DFT results

Ti3TaC2N2 in R-3m, (11-20) surface, 4.6 Å film; r2SCAN+SOC (remark: doubtful: it includes the strain energy of another functional's geometry); surface energy γ: 3.47 J/m²
HfO2 in P42/nmc, Er dopant on a Hf site, 1 of 8 replaced; HSE06; computed largest Eg near the Fermi energy: 3.767 eV; computed energy separation between the highest filled and lowest empty states: 1.468 eV; net spin magnetization integrated over the cell: 4 μB; largest atomic spin magnetic moment: 3.507 μB [measured: undoped HfO2 (phase not stated): band gap = 5.93 eV]
Hf5SSe8Te in Cm, 2D sheet, thickness of 2 layers; r2SCAN+D3(BJ); EA: 4.94 eV
Au2Pd3Pt in P4/mmm; r2SCAN+SOC; D(E) averaged from about 0.4 eV below to about 0.4 eV above EF: 0.995 states/eV per atom
Zr2VN3 in Immm, (010) surface, 4.5 Å film; PBEsol; surface energy γ: 1.39 J/m²
Ga4Au6Sr in P-6m2, Sn dopant on a Ga site (9-fold site), 1 of 12 replaced; HSE12; D(E) averaged from about 0.4 eV below to about 0.4 eV above EF: 0.272 states/eV per atom
SrCu3O4 in Pm-3n, neutral Cu vacancy, 32-atom cell; TM; D(E) averaged from about 0.4 eV below to about 0.4 eV above EF: 0.380 states/eV per atom
Rb4I3BrF4 in Amm2; r2SCAN; formation energy from the elements: -2.01 eV/atom
Cd4Mg2SeTe5 in Pmm2, neutral Mg vacancy (site 1 of 2), 24-atom simulation cell; r2SCAN; net spin magnetization integrated over the cell: 1.96 μB; largest atomic spin magnetic moment: 0.268 μB
W3Mo in I4/mmm; HSE12s; computed band gap: 0.00 eV
In3AuCa3Si2 in P-62m; r2SCAN; computed band gap: 0.00 eV
Ni2CuTeO6 in R3; PBEsol+DMFT; maximum PM-phase persistent d-shell moment: 1.876 μB; instantaneous d-shell moment (maximum over sites): 1.911 μB